First-principles data

With transition-state theory on HSE06-D3(BJ)//r2SCAN+rVV10, we obtain for the etch step (*O)3Si(OH) + HF(g) → (*O)2SiF(OH) + *OH (HF breaking the Si-O back bond) on a-SiO$_{2}$ slab carrying 1.4 free OH per nm² of surface (initial d(Si-O) = 1.62, 1.63, 1.65, 1.66 Å at the reacting Si, 1.66 Å bond broken, cell area 1.45 nm²) (remark: r2SCAN+rVV10 missed its lab check on barriers; one patch of a glass that a learned potential made; one site of one small amorphous model; the surface is metastable, as it has a lower form) a log10 of the rate constant of crossing the barrier in s⁻¹ (from the adsorbed state, 25 °C) of -1.4, a log10 of the rate constant of crossing the barrier in s⁻¹ (from the adsorbed state, 250 °C) of 4.2 and a log10 of the rate constant of crossing the barrier in s⁻¹ (from the adsorbed state, 600 °C) of 7.2.